tetragonal Mg3Au2Sn(001) surface [#123], Sn termination above Mg by r²SCAN => workfunction 4.38 eV
Sr3ZnRhO6 [R-3c], (11-20) surface, ending in 2 Sr over 2 O by r²SCAN => workfunction 2.55 eV
rhombohedral TiMoC2(0001) surface [#166], half a layer of Ti termination above C by r²SCAN => workfunction 2.87 eV
Wadsley–Roth Nb9VO25(120) surface, O termination above O, O and O by r²SCAN => workfunction 6.59 eV
hexagonal MgAu2Ga(10-10) surface [#194], 2 Ga termination above MgAu2 by r²SCAN => workfunction 4.29 eV
cubic Ti3TaC4(210) surface [#221], Ti2C2 termination above TiTaC2 by r²SCAN => workfunction 3.82 eV
cubic CaAu3Ga(110) surface [#205], Au termination above Ca2Ga (out of Ca2Ga2) and Au by r²SCAN => workfunction 3.57 eV
hexagonal Nb2NiAl3(10-10) surface [#194], Nb2Al termination above 2 Al by r²SCAN => workfunction 4.11 eV
CoNiSi [Pnma], (001) surface, ending in Ni over Si by r²SCAN => workfunction 4.60 eV
orthorhombic BaSrZn3(010) surface [#63], Ba termination above Zn by r2SCAN+rVV10 => workfunction 2.44 eV
rhombohedral Bi8Te9(0001) surface [#166], Te termination above Bi, Te, Bi, Te, Te, Bi, Te, Bi, Te and Bi by r2SCAN+rVV10 => workfunction 4.62 eV
cubic Ni2FeGa(110) surface [#225], Ni2FeGa termination above Ni2FeGa by r²SCAN => workfunction 4.82 eV
orthorhombic BiIn2S4(110) surface [#74], S termination above BiInS2 by r2SCAN+rVV10 => workfunction 4.49 eV
orthorhombic La2Ir3Sb4(001) surface [#62], Sb (out of IrSb) termination above half a layer of La, Ir (out of IrSb), Sb, La, IrSb2, Ir, Ir, IrSb2, La, Sb, IrSb, 2 La, IrSb and Sb by r²SCAN => workfunction 4.09 eV
TaV2B6 [P6/mmm], (0001) surface, ending in TaV2 over 6 B by r²SCAN => workfunction 4.68 eV
Heusler Co2TiSi(111) surface, Ti termination above Co by r²SCAN => workfunction 2.88 eV
cubic Ta3Cr3C(100) surface [#227], half a layer of Cr2C2 termination above 2 Cr by r²SCAN => workfunction 4.49 eV
cubic AuGa2(110) surface [#225], AuGa2 termination above AuGa2 by r²SCAN => workfunction 4.60 eV
orthorhombic Zr3GaO(100) surface [#63], Zr3GaO termination above Zr3GaO by r²SCAN => workfunction 3.23 eV
tetragonal La2MnAgAs2O2(102) surface [#115], AgO termination above As by r²SCAN => workfunction 3.78 eV
RuP [Pnma], (001) surface, ending in P over Ru by r²SCAN => workfunction 5.23 eV
tetragonal Ag2CuGeS4(101) surface [#82], half a layer of Ag termination above S by r²SCAN => workfunction 5.74 eV
Heusler Co2ZrSn [Fm-3m], (111) surface, ending in Co over Sn by r²SCAN => workfunction 3.51 eV
TiFePt2 [I4/mmm], (001) surface, ending in 2 Pt over TiFe by r²SCAN => workfunction 4.73 eV